DFT results

When AlCoGe [P4/nmm, #129] ((110) biaxial strain, ε = +2%) is calculated with r2SCAN+SOC, the average DOS within approximately ±0.2 eV of the Fermi level is 0.338 states/eV per atom, the highest spin magnetic moment among all atomic sites is 0.665 Bohr magnetons and the maximum absolute local orbital moment is 0.026 Bohr magnetons.
When Sn2AgAuPd [P3m1, #156] is calculated with PET-MAD-S 1.6 (machine-learned potential), the lowest zone-center optical phonon frequency (negative if imaginary) is 36.31 cm-1.
We ran r2SCAN+rVV10 on NiCo2Si2 [P3m1] and found that its atomic volume is 11.5 Å3/atom.
We ran LDA on HfW2O8 [P-3m1] and found that its atomic volume is 15.5 Å3/atom.
We ran r2SCAN+rVV10 on Ga12RuFe3 [Amm2, #38] and found that its directionally averaged hole effective mass (harmonic mean) is 0.704 m₀ and its mixing energy relative to FeGa3 and RuGa3 in the P42/mnm structure is 4.165 meV/atom.
When ordered Al0.25In0.75P0.25As0.25Sb0.5 [Cm, #8] is calculated with r2SCAN, the theoretical band gap is 0.37 eV.
We ran PBEsol on ordered FrNaTe0.25Se0.75 [I4mm, #107] and found that its bulk modulus is 18 GPa.
We ran HSE06 on Hf3CO2 [I4/mmm] (remark: doubtful: it includes the strain energy of another functional's geometry) and found that its formation energy per atom is -1.79 eV per atom.
When ordered Sr0.5Ca0.5C2N2S2 [C2, #5] is calculated with AK13 (remark: doubtful), the directionally averaged hole effective mass (harmonic mean) is 2.348 m₀.
When RbCsN3I [P42_12, #90] is calculated with HSE06 (remark: doubtful), the m_e* is 0.68 m₀.
We ran PBEsol on ordered Rb0.5Cs0.5ScTe2 [P-6m2, #187] and found that its m_e* is 0.56 m₀.
When RhTlLi2O4 [P2/m, #10] is calculated with r2SCAN+D3(BJ)-ATM, the m_e* is 0.69 m₀.
When Ga3NPAs [Cm, #8] is calculated with PET-MAD-S 1.6 (machine-learned potential), the atomic volume is 17.6 Å3/atom.
When CdB2SiO6 [R-3, #148] is calculated with SCAN+rVV10, the atomic volume is 9.1 Å3/atom.
When Mg7Se2Te5 [R3m] (+5.4% shear strain between [11-20] and [0001]) is calculated with PBEsol, the theoretical min. direct gap is 1.731 eV.
We ran r2SCAN on PtErP [F-43m, #216] (remark: doubtful: the run may have ended in a false, metastable or unconverged electronic or spin state) and found that its average DOS within approximately ±0.2 eV of the Fermi level is 2.556 states/eV per atom, its average band velocity magnitude at E_F is 0.465 10⁵ m/s, its spin polarization near the Fermi level is -96.07 % and its highest spin magnetic moment among all atomic sites is 2.861 Bohr magnetons.
We ran PBEsol on GaAl2Cu3S6 [C2/m, #12] and found that its polycrystalline transverse sound velocity is 2.484 km s⁻¹ and its Debye temperature (elastic) is 315.3 K.
When CsRb5C2O6F2 [Pm] is calculated with HISS+SOC, the theoretical min. direct gap is 5.924 eV.
We ran MS2 on SiGe [Pmma] and found that its atomic volume is 21.4 Å3/atom.
We ran r2SCAN on ordered Si2.5Ge0.5C2 [I-4, #82] and found that its formation energy per atom is -0.02 eV per atom.
When Ru3Sc2Ta [P4/mmm, #123] (using the TaTi2Ru3 cell parameters) is calculated with HSE06, the average DOS within approximately ±0.2 eV of the Fermi level is 0.225 states/eV per atom.
When kotulskite (PdTe) [P6_3/mmc, #194] ((10-10) biaxial strain, ε = -1.2%) is calculated with HSE06, the average DOS within approximately ±0.2 eV of the Fermi level is 0.381 states/eV per atom, the average band velocity magnitude at E_F is 6.862 10⁵ m/s, the strain-induced change in total energy is 1.647 meV/atom and the average of the two in-plane principal stresses (tension taken as positive) is -1.184 GPa.
When ordered MoSSe0.5Te0.5 [P3m1, #156] is calculated with LDA, the formation energy per atom is -0.56 eV per atom.
We ran SCAN on AlCuNiTi [F-43m, #216] (pressure: 12 GPa) and found that its atomic volume is 12.0 Å3/atom.